Calculated properties

## clean m-ZrO2(-111), surface Zr atom (bonded to 7 O, and to O of the adsorbate; 1.5 Å below the adsorbate-free surface's top heavy atom) beside intact adsorbed O3, adsorbed at an areal density of 0.75/nm²
r2SCAN on r2SCAN+rVV10 geometries results
atoms-in-molecules (AIM) charge on Zr in the ground state: 2.64 e
net Bader charge of the core-ionized zirconium atom, core-hole charge included: 2.67 e